DFT results

compound	case	functional	remark	result
amorphous indium gallium oxide with an atomic In:Ga ratio of 1:5	O atom (bonded to 3 Ga; 3.82 Å from the defect) at interstitial H (charge -1; as H on metal; nearest metals Ga at 1.9 Å, In at 1.9 Å, Ga at 3.0 Å, Ga at 3.2 Å and Ga at 3.5 Å)	LAK on r²SCAN geometries	such values missed their lab check; a learned potential made the glass; usually not the lowest form at this charge	C_Q(¹⁷O) 4.60 MHz
amorphous gallium zinc oxide with an atomic Ga:Zn ratio of 2:1	O atom (bonded to 2 Ga and 1 Zn; 3.70 Å from the defect) at interstitial H (charge -1; as a hydroxyl; nearest metals Ga at 2.2 Å, Ga at 2.2 Å, Zn at 2.4 Å, Ga at 2.9 Å and Ga at 3.1 Å)	r²SCAN	such values missed their lab check; a learned potential made the glass; metals trap two of the electrons	C_Q(¹⁷O) 5.18 MHz; EFG asymmetry parameter η 0.48